{"formula": "added Li atom in a-SiCN:H (H content 21 at.%)", "case": "charge 0, mean over cells' lowest sites", "xc": "DD-PBE0 on r2SCAN geometries", "remark": "not checked against measurements; the glass is a bond-switching model; the guest binds to a flaw of the glass in some cells; the glass settled further in some cells; charge or spin leaves the guest in some cells", "formation energy with μ_Li set to the energy of an isolated Li atom [eV]": -2.63}
{"formula": "Ta4N3", "sg": "I4/mmm, no. 139", "case": "molybdenum in an interstitial position, an ordered alloy", "xc": "PBEsol on r2SCAN geometries", "remark": "not checked against measurements", "solution energy of Mo relative to bulk Mo [eV]": 8.15}